[SG4] LaRh3Ga2 in P6/mmm, hexagonal, Ga-site Hg (Hg(Ga)), dopant: Hg, 8.33%: density of states within about 0.4 eV of the Fermi level = 0.535 states/eV per atom
[r²SCAN] HfCu2Si2 in I4/mmm, (100) surface, 7.4 Å film: surface energy = 1.87 J/m2
[N12-SX] AgCu2PSe4 (100) surface in I-42m, tetragonal, 8.6 Å thick film: calculated band gap = 1.58 eV
[r²SCAN] ditantalum silicide (100) surface in I4/mcm, tetragonal, 15.3 Å thick film: work function = 3.85 eV
[BEEF-vdW] In3Sn5 in Pmmm, neutral In vacancy (next to 2 In and 10 Sn), 32-atom cell: density of states within about 0.4 eV of the Fermi level = 0.524 states/eV per atom
[vdW-DF-C09] HgTl4S2 (100) surface in P-1, triclinic, 15.5 Å thick film: ionization energy = 4.35 eV
[LDA] SiGe3N4O2 in P1, triclinic, neutral N-site vacancy (V(N)) (site 4 of 4), supercell size: 30 atoms: net spin moment of the cell = 0.999 μB, largest spin moment on one atom = 0.147 μB
[HSE] Ag6Al (001) surface in C2/m, monoclinic, 18.8 Å thick film (remark: doubtful: it includes the strain energy of another functional's geometry): surface energy = 0.96 J/m2
[PET-OMat-S (machine-learned potential)] Cd4Au4InSn3 in P-43m: formation energy = -0.21 eV/atom
[LDA] TaRe3S4Te4 in R3m, rhombohedral, S-site Sb (Sb(S)) (next to 3 Re), 1/16 substitution: density of states within about 0.4 eV of the Fermi level = 0.448 states/eV per atom
[GGA-PBEsol] Ir2As2TeSe in P21: calculated band gap = 0.82 eV
[HSE] IrAl3 in P42/mnm, tetragonal, Ir-site Fe (Fe(Ir)), 1/8 substitution: substitution energy = 2.65 eV
[LDA] AlB3PAs3 in Pm, monoclinic, neutral As-site vacancy (V(As)) (site 2 of 3), supercell size: 32 atoms: density of states within about 0.4 eV of the Fermi level = 0.121 states/eV per atom
[BLYP] MgCdTe2 (010) surface in C2/m, monoclinic, 10.5 Å thick film (remark: doubtful: it includes the strain energy of another functional's geometry): surface energy = 0.19 J/m2
[r²SCAN] Rb2In2As2O (010) surface in C2/m, monoclinic, 6.4 Å thick film: ionization energy = 4.11 eV
[HSE] Sc3BiTe2 in I4/mmm, (110) surface, 5.8 Å film: calculated band gap = 0.00 eV